DFT results

r2SCAN+rVV10+SOC predicts that K4SnPbSe2Te2 (No. 6) has a volume of 39.2 A^3/atom.